Calculated properties

Formula; Space group; Theory; min. optical phonon freq. at Γ (imag. as negative) [cm⁻¹]
YCu5Te; P4/mmm; PBEsol; -40.01